{"compound": "benzene adsorbed on α-cristobalite SiO2(101) with 4.9 single silanols per nm²", "system": "coverage 0.61 per nm², intact", "method": "r2SCAN+rVV10", "E_def(surface) [eV]": 0.07, "adsorbate deformation energy [eV]": 0.00, "adsorbate-surface interaction energy E_int at the adsorbed geometry [eV]": -0.61, "Ec^nl contribution to E_ads [eV]": -0.26}
{"compound": "c-silicon", "system": "Ni–N defect pair (Ni_i–N_Si), charge +1, atom: Si with 1 N at 1.93 Å, 3 Si at 2.36 to 2.45 Å and 1 Ni at 2.42 Å, 1.9 Å from the defect", "method": "PBEsol ΔSCF on r2SCAN geometries", "remark": "such values missed their lab check; one k-point can split like atoms by about 0.3 eV; the frozen core may make Si's shifts 10 to 20% too large", "Si 2p core-level shift relative to the perfect crystal [eV]": 1.17}
{"compound": "dissociative electron attachment to gas-phase GeHF3 yielding F⁻ and GeHF2", "method": "CCSD(T)//ωB97X-D3(BJ)", "remark": "not checked against measurements", "thermochemical threshold at 0 K [eV]": 2.25}
{"compound": "Si solute atom in the Σ9 (114)/[1-10] symmetric tilt GB of face-centred cubic Rh", "system": "one solute per 1.23 nm² of boundary area", "method": "DFT-r2SCAN", "remark": "this method missed its lab check", "lowest segregation energy, referenced to a substitutional site in bulk Rh (negative values favour segregation) [eV]": -0.41}
{"compound": "amorphous indium gallium zinc oxide with an atomic ratio of In:Ga:Zn = 1:1:4", "system": "O atom (bonded to 3 Zn; to 4 Zn without the defect; 3.25 Å from the defect) at an O vacancy (charge 0; the missing O was bonded to 1 Ga and 2 Zn; nearest metals Ga at 1.5 Å, Zn at 1.7 Å, Zn at 1.7 Å, Zn at 3.4 Å and Zn at 3.4 Å)", "method": "HSE06 on r2SCAN geometries", "remark": "such values missed their lab check; a learned potential made the glass", "¹⁷O quadrupole coupling constant (C_Q) [MHz]": 4.34}
{"compound": "4H-silicon carbide", "space_group": "P63mc, No. 186", "system": "interstitial Ti atom (Ti_i)", "method": "DFT-HSE06", "remark": "a lower state may be missing; this method missed its lab check", "q_min (lowest stable charge state) [e]": 0.00}
{"compound": "rock salt Zn0.67Mg0.33O with uncompensated vacancies on 2.08% of the O sites", "system": "relaxed lattice parameters and positions (zero stress), one Zn32Mg16O47 SQS, no configurational averaging", "method": "DFT-r2SCAN", "remark": "the same calculation in r2SCAN+rVV10 missed its lab check", "energy relative to the wurtzite phase [meV per formula unit]": 77.5}
{"compound": "clean W(110)", "system": "etch step Cl2(g) → 2 Cl (each on 3 W) (Cl2 breaking its Cl-Cl bond), 1.13 nm² supercell", "method": "r2SCAN+rVV10", "remark": "not checked against measurements; no saddle was found", "reaction barrier with respect to the path's starting point [eV]": 0.00}
{"compound": "gas-phase silylation reaction SiH3N(CH3)2 + SiH4 → Si2H6 + HN(CH3)2", "method": "ωB97X-D3(BJ)", "reaction entropy ΔSr (298 K, 1 bar) [J/(mol K)]": 13.1, "ΣZPE(products) − ΣZPE(reactants) [kJ mol⁻¹]": 7.6}
{"compound": "wurtzite gallium nitride", "system": "Be at the Ga position (BeGa), total spin moment of 1 μB in the 0 charge state and 0 μB in the -1 charge state", "method": "DFT-r2SCAN", "remark": "one charge would lose its carrier to a band; this level is far from its measurements; such barriers missed their lab check, and real ones can be far lower", "height of the crossing point above the initial-state minimum in the configuration coordinate diagram, electron capture at q = 0 [eV]": 0.87}
{"compound": "gas-phase dissociation SnCpMe3⁻ (rearranged) → SnMe3⁻ + Cp", "method": "ωB97M-V//ωB97X-D3(BJ)", "remark": "not checked against measurements", "dissociation energy at 0 K [eV]": 0.91}
{"compound": "S⁺ + Mn + 2e⁻ channel in the electron ionization of gas-phase MnS", "method": "B2GP-PLYP-D3(BJ)//ωB97X-D3(BJ)", "remark": "not checked against measurements", "thermochemical threshold at 0 K [eV]": 12.92}
{"compound": "sublimation Ga2(tBu)4(C2H6NO)2(s) → Ga2(tBu)4(C2H6NO)2(g) (C2H6NO has SMILES CN(C)[O-])", "system": "molecular crystal, SG P-1, 2 f.u./primitive cell", "method": "r2SCAN+rVV10//rev-vdW-DF2", "remark": "the same calculation in rev-vdW-DF2 missed its lab check on differences between like compounds", "sublimation energy excluding zero-point and thermal contributions [kJ mol⁻¹]": 153.8, "heat of sublimation at 298 K (approximated as static energy − 2RT) [kJ mol⁻¹]": 148.9}
{"compound": "CH3NHC(ads) → CH3NC(ads) + H(ads) on the Co(0001) surface", "method": "RPBE//rev-vdW-DF2", "ETS − EIS, with the adsorbed reactant as initial state [eV]": 1.34}
{"compound": "MgCu2-type Al2Sc", "method": "DFT-r2SCAN", "remark": "not checked against measurements", "PDOS_Sc-s(EF)/ΣPDOS(EF) [%]": 6, "Sc-p fraction of the projected DOS at the Fermi energy [%]": 2, "PDOS_Sc-d(EF)/ΣPDOS(EF) [%]": 61, "PDOS_Al-s(EF)/ΣPDOS(EF) [%]": 3, "Al-p fraction of the projected DOS at the Fermi energy [%]": 27, "PDOS_Al-d(EF)/ΣPDOS(EF) [%]": 2}
{"compound": "aqueous Si(OSiH3)2(OH)-OSiH3 + HF reaction (Si–O cleavage, SiO2 cluster model)", "system": "3 additional explicit water molecules, 1 M etchant, associative mechanism", "method": "ωB97M-V/SMD//B3LYP-D4", "remark": "this method missed its lab check", "electronic energy ΔE of the prereaction complex referenced to the free reactants [kJ mol⁻¹]": -28.9, "electronic energy of TS1 (Si–F bond formation and 2 H transfers) relative to the separated reactants [kJ mol⁻¹]": -10.1, "relative electronic energy of the first intermediate (adduct, separated reactants = 0) [kJ mol⁻¹]": -29.4, "electronic energy of TS2 (H transfer) relative to the separated reactants [kJ mol⁻¹]": -21.3, "ΔEel(separated reactants → adduct IM2) [kJ mol⁻¹]": -27.7, "E_elec(TS3, Si–O cleavage) − ΣE_elec(isolated reactants) [kJ mol⁻¹]": -25.2}
{"compound": "Σ59 (553)[1-10] symmetric tilt grain boundary in fcc Au", "method": "DFT-r2SCAN", "minimum Au-Au distance [Å]": 2.73}
{"compound": "gas-phase silylation reaction MoF6 + Si2H6 → Mo(SiH3)F5 + SiH3F", "method": "ωB97X-D3(BJ)", "distance between the Mo and F atoms of the reacting bond in the first reactant [Å]": 1.82, "Mayer bond order of the first reactant's reacting molybdenum–fluorine bond": 0.97, "q(Mo) (Hirshfeld, reactant 1) [e]": 1.15, "length of the reacting Si–Si bond in the second reactant [Å]": 2.33, "Si-Si Mayer bond order (reacting bond, second reactant)": 0.95, "Si Hirshfeld charge (reaction site, second reactant) [e]": 0.2}
{"compound": "beta-silicon nitride", "system": "Ge at the N position (GeN), N site with 3 Si ligands, mean bond length 1.74 Å, net spin moment 1 μB when the charge is 0 and 0 μB when it is -1, metastable geometry at charge 0", "method": "DFT-r2SCAN", "remark": "one charge is never the lowest (negative U); it has rearranged away from the named sites; one vibration describes it poorly; such values missed their lab check", "S (q = 0, from the q = -1 geometry)": 51, "effective phonon energy ħΩ in charge state 0, along the 0/-1 configuration coordinate [meV]": 15, "S (q = -1, from the q = 0 geometry)": 67, "effective phonon energy ħΩ in charge state -1, along the 0/-1 configuration coordinate [meV]": 18, "0 K emission peak width (FWHM) for capture of a CBM electron by the 0 charge state [eV]": 0.47, "spectral width of the emission at T = 0 K (h⁺ capture, initial q = -1) [eV]": 0.39}
{"compound": "the gas-phase dissociative electron attachment e⁻ + TaCl4(NHMe) → TaCl3(NHMe) + Cl⁻", "method": "PBE0-D3(BJ)//ωB97X-D3(BJ)", "remark": "not checked against measurements", "thermochemical threshold at 0 K [eV]": 0.32}
{"compound": "SiH2(NHtBu)2 adsorbed on amorphous HfO2 with 6.7 OH per nm²", "system": "coverage 0.42 × 10¹⁴ cm⁻², molecular state", "method": "RPBE-D3//r2SCAN+rVV10", "remark": "not checked against measurements; one small patch, and a learned potential made the glass", "binding energy to the surface (negative if bound) [eV]": -1.24}
{"compound": "gas-phase reaction InEt2(hmds) + NH3 → InEt2(NH2) + SiMe3(NHSiMe3)", "system": "hmds: bis(trimethylsilyl)amido", "method": "transition-state theory on CCSD(T)//PBE0-D3(BJ)", "remark": "not checked against measurements; the saddle lies below the separated products; the barrier from the reactants' complex may be much higher", "log10 of the pseudo-first-order rate constant in s⁻¹ at 100 Pa of co-reactant and 200 °C": 0.8, "log10 of the pseudo-first-order rate constant in s⁻¹ at 100 Pa of co-reactant and 300 °C": 1.0, "log10 of the pseudo-first-order rate constant in s⁻¹ at 100 Pa of co-reactant and 400 °C": 1.1}
{"compound": "aluminum", "space_group": "Fm-3m, No. 225", "system": "substitutional Ag (AgAl)", "method": "RPBE + defect scattering theory", "specific residual resistivity (dilute limit) [μΩ cm per at.%]": 1.07}
{"compound": "amorphous organosilicate dielectric (SiCOH) with a CH2 bridge fraction of 0.25 (model composition Si32C16O48H32)", "system": "reaction Si-O + H2 → Si-H + H-O of one molecule with one Si-O bond, pristine network before the molecule arrives, at one representative 1.63 Å bond from the attacked Si in its SiO4 unit to the leaving O, which bridges 2 Si at 128°", "method": "r2SCAN+rVV10", "remark": "the glass is a bond-switching model", "atoms-in-molecules (AIM) charge on the Si undergoing attack [e]": 3.26, "net atomic charge of the leaving O from Bader analysis [e]": -1.64}
{"compound": "gaseous BMe(PH3)", "system": "name: methyl(phosphine)boron", "method": "PBE0-D3(BJ)//ωB97X-D3(BJ)", "remark": "a ground state's spin is unsure", "E(singlet) − E(triplet) [eV]": 0.28}
{"compound": "a-Al2O3 with a surface OH coverage of 7.2 per nm²", "system": "reaction Ru(tmm)(CO)3 → Ru(tmm)(CO)2* + CO (Ru(tmm)(CO)3 = tricarbonyl(trimethylenemethane)ruthenium) at a full inhibitor layer of bis(dimethylamino)dimethylsilane (bound by SiMe2(NMe2)2 + H* → SiC4H12N* + C2H7N; 1.8 per nm²), less one molecule per cell,, 10 Pa gas pressure, 1.11 nm² cell", "method": "transition-state theory on r2SCAN+rVV10", "remark": "not checked against measurements; an unconfirmed saddle; one patch of a glass that a learned potential made; the slab has a lower form; with estimated vibrations", "log10 of the site-normalized net reaction rate in s⁻¹ at 150 °C, with competing channels neglected": -11.0, "log10 of the site-normalized net reaction rate in s⁻¹ at 250 °C, with competing channels neglected": -9.0, "log10 of the site-normalized net reaction rate in s⁻¹ at 350 °C, with competing channels neglected": -7.6}
{"compound": "B-doped wurtzite Al0.75Sc0.25N with B on 8.33% of cation sites", "system": "(0001)-oriented film at +2% biaxial strain, single Al32Sc12B4N48 special quasirandom structure", "method": "r2SCAN+rVV10", "average volume per cation [Å³]": 22.46, "c/a ratio": 1.483, "mean dimensionless internal parameter, u": 0.3949, "σ∥ (mean in-plane stress, tensile positive) [GPa]": 5.9}
{"compound": "fluorine–lead neutral-atom pair in isolation", "system": "lowest unrestricted SCF solution located", "method": "scalar-relativistic r2SCAN", "expectation value of S² at a separation of 1.2 Å": 0.76, "expectation value of S² at a separation of 1.3 Å": 0.76, "expectation value of S² at a separation of 1.4 Å": 0.75, "expectation value of S² at a separation of 1.5 Å": 0.75, "expectation value of S² at a separation of 1.6 Å": 0.75, "expectation value of S² at a separation of 1.8 Å": 0.75}
{"compound": "amorphous In-Ga oxide (In:Ga = 1:5)", "system": "O atom (bonded to 1 In and 2 Ga; 3.02 Å from the defect) at an O vacancy holding one H (charge -1; as H on metal; the missing O was bonded to 3 Ga; nearest metals Ga at 1.9 Å, Ga at 2.0 Å, Ga at 2.6 Å, Ga at 3.2 Å and Ga at 3.4 Å)", "method": "DFT-r2SCAN", "remark": "not checked against measurements; a learned potential made the glass; metals trap two of the electrons, and in HSE06 such forms are almost never as stable as charge +1; without the cell's charged background, about 0.2 eV higher per unit of positive charge; with the core hole its sign may differ", "initial-state O 1s binding energy relative to the average for oxygen in the defect-free film [eV]": -0.52, "initial-state oxygen 1s core-electron binding energy minus that of the same atom without the defect [eV]": -0.41}
{"compound": "uncovered (111) face of CoSi2 with a terminal silicon–cobalt–silicon trilayer", "system": "N atom (in C8H24N4Ta; bonded to 2 C and Ta, and to Si of the surface) of reacted Ta(NMe2)5 (split into C8H24N4Ta (on Co and Si) and C2H6N (on Si)), θ = 0.91 nm⁻²", "method": "r2SCAN ΔSCF on r2SCAN+rVV10 geometries", "remark": "its lab check passed, but had no case like this; other products may be lower", "N 1s XPS peak position on a Fermi-referenced binding-energy scale calibrated with one measured line [eV]": 398.77}
{"compound": "one In atom on free-standing pristine hexagonal bilayer SiO2", "method": "RPBE on r2SCAN+rVV10 geometries", "remark": "not checked against measurements", "activation energy for penetration of the sheet from the site where it lands [eV]": 2.26}
{"compound": "atomic Cl adsorbed on bare GaAs(110)", "system": "coverage 0.74 per nm²", "method": "r2SCAN+rVV10", "E_def(surface) [eV]": 1.00, "adsorbate-surface interaction energy E_int at the adsorbed geometry [eV]": -3.72, "Ec^nl contribution to E_ads [eV]": -0.11, "change in zero-point energy upon adsorption [eV]": 0.03, "ω_max of the adsorbate (harmonic) [1/cm]": 368}